First-principles data

Formula & System & Theory & ⁶⁹Ga nuclear quadrupole coupling eQV_zz/h [MHz] & N↑ − N↓ in the atom's Voronoi cell [electrons] \\
\hline
GaN & beryllium–boron complex (Be_{Ga}–B_{Ga}), charge 0, spin 1/2, about Cs symmetry, nucleus: Ga with 4 N at 1.95 Å, 4.5 Å from the atom with the most spin, mean of 2 alike & DD-PBE0 on HSE06 geometries & 1.85 & 0.000 \\
monoclinic Ga2O3 & iridium substituting for gallium (Ir_{Ga}), charge +2, spin 1, on the Ga site with 6 O at a mean 2.00 Å, about Cs symmetry, nucleus: Ga with 4 O at 1.81 to 1.94 Å, 3.39 Å from the atom with the most spin & PBEsol on HSE06 geometries & 28.8 & 0.007 \\